1. thermal atomic layer deposition of molybdenum on Mo(321) with MoCp(CO)2(NO) as the precursor and CH$_3$OH as the co-reactant, doses: 10 Pa for 2 s then 100 Pa for 10 s, with 5 s purges: a mean-field microkinetic model on rev-vdW-DF2 (worse than guessing on published processes) (remark: this model missed its lab check; every site acts as a step edge in the model; the model has no sink for the precursor's carbon, so any that stays limits growth; saturation is unsure, as dense layers rebuild the surface; no growth of Mo, with solid C favoured; that may be false, as this functional puts deposition too far uphill) net GPC (Mo, 100 °C) 0.00 atoms/nm², net GPC (Mo, 200 °C) 0.00 atoms/nm², net GPC (Mo, 300 °C) 0.00 atoms/nm², net GPC (Mo, 400 °C) 0.00 atoms/nm²